Calculated properties

When the gallium–vacancy pair (V_Si–Ga_Si) in diamond cubic Si (net magnetization 0 μB (q = +1), 1 μB (q = 0)) is calculated with DD-r2SCAN (remark: the carrier changes its orbital on the way; such barriers missed their lab check, and real ones can be far lower), the electron capture barrier from Marcus theory (initial charge state +1) is 1.38 eV, the classical barrier for hole capture at charge state 0 (configuration-coordinate diagram) is 0.03 eV and the Marcus barrier for valence-band hole capture by the 0 charge state is 0.03 eV.

When Si on Hf's site in monoclinic HfO2 (P21/c) (net spin 0 μB at charge 0 and 1 μB at charge -1, in a metastable form at charge 0) is calculated with r2SCAN meta-GGA (remark: one vibration describes it poorly; the host also self-traps holes; from an extrapolated curve; such barriers missed their lab check, and real ones can be far lower), the Marcus barrier for valence-band hole capture by the -1 charge state is 0.36 eV.